Compound  Case  Theory  Remark  Result
amorphous Si₃N₄ surface with 4.3 NH₂ nm⁻² and 4.3 NH nm⁻²  reaction [C5H7O2]* + TiCl4 → Cl* + [C5H7O2]TiCl3 at a full inhibitor layer of acetylacetone (enol) (bound by Hacac + NH2* → C5H7O2* + NH3; 3.4 per nm²), 1.16 nm² cell, gas at 10 Pa  transition-state theory on ωB97M-V//r²SCAN+rVV10  not checked against measurements; a higher saddle may lie on the way; its edge-sharing tetrahedra may be unusually reactive; one patch of a glass that a learned potential made; the slab has a lower form; with estimated vibrations  log10(net TOF / s⁻¹) at 150 °C, without competing reactions -28.8; log10(net TOF / s⁻¹) at 250 °C, without competing reactions -23.3; log10(net TOF / s⁻¹) at 350 °C, without competing reactions -19.6
bare W(110)  reaction Mo(CO)6 → Mo(CO)5* + CO* at a full inhibitor layer of benzaldehyde (bound by benzaldehyde → C7H5O* + ½ H2; 2.0 per nm²), 1.48 nm² cell, gas at 10 Pa  transition-state theory on optB88-vdW//r²SCAN+rVV10  not checked against measurements; from a constrained structure, not a true saddle; with estimated vibrations  log10(net TOF / s⁻¹) at 150 °C, without competing reactions -4.2; log10(net TOF / s⁻¹) at 250 °C, without competing reactions -3.9; log10(net TOF / s⁻¹) at 350 °C, without competing reactions -3.9
a-SiO₂ with a surface OH coverage of 4.1 per nm²  reaction O-H* + Ru(PhEt)(Et-chd) → O-Ru(PhEt)(Et-chd·H)* (Ru(PhEt)(Et-chd) = (1-ethyl-1,4-cyclohexadiene)(ethylbenzene)ruthenium), 1.45 nm² cell, gas at 10 Pa  transition-state theory on HSE06-D3(BJ)//r²SCAN+rVV10  r2SCAN+rVV10 missed its lab check on sticking probabilities; a higher saddle may lie on the way; a lower path may exist; an approximate top, which may be no true saddle; one patch of a glass that a learned potential made; the adsorbed and transition states count from slightly different forms of the surface; the product can fall back, so it assumes a further step that takes 1 s; the slab has a lower form  log10(net TOF / s⁻¹) at 150 °C, without competing reactions -1.2; log10(net TOF / s⁻¹) at 250 °C, without competing reactions -3.9; log10(net TOF / s⁻¹) at 350 °C, without competing reactions -5.9; log10(net TOF / s⁻¹) at 450 °C, without competing reactions -7.4
bare Ru(0001)  reaction Hf(NMe2)4 → C8H23HfN4* + H* (by C-H scission; Hf(NMe2)4 = tetrakis(dimethylamido)hafnium) at a full inhibitor layer of iodoethane (bound by EtI → C2H4* + I* + ½ H2; 2.5 per nm²), 1.57 nm² cell, gas at 10 Pa  transition-state theory on rev-vdW-DF2//r²SCAN+rVV10  not checked against measurements; assumes that the H is carried off; with estimated vibrations  log10(net TOF / s⁻¹) at 150 °C, without competing reactions -5.4; log10(net TOF / s⁻¹) at 250 °C, without competing reactions -5.6; log10(net TOF / s⁻¹) at 350 °C, without competing reactions -5.8